{"compound": "Rb2TeCl4I2", "space_group": "I4/m", "method": "DFT (PBEsol)", "reciprocal of the direction-averaged inverse hole effective mass [m_e]": 1.380, "arithmetic mean of the Voigt and Reuss shear moduli [GPa]": 4.23, "Hill-averaged Young's modulus [GPa]": 10.91, "C11 [GPa]": 14.52, "C12 [GPa]": 3.63}
{"compound": "In2Al3As4Sb", "space_group": "R3m, no. 160", "method": "DFT (r2SCAN)", "reciprocal of the direction-averaged inverse hole effective mass [m_e]": 0.208}